Calculated properties

Within r2SCAN+rVV10, a surface O atom (bonded to Ga and In, and to Zn of the adsorbate; 0.1 Å below the adsorbate-free surface's top heavy atom) beside intact adsorbed ZnCl2 on bare amorphous InGaZnO<sub>4</sub> substrate (surface coverage 0.86 nm⁻²) (remark: one small patch, and a learned potential made the glass) is found to have a bond length O-Ga of 1.82 Å, a bond length O-In of 2.11 Å and a bond length O-Zn (to the adsorbate) of 1.91 Å.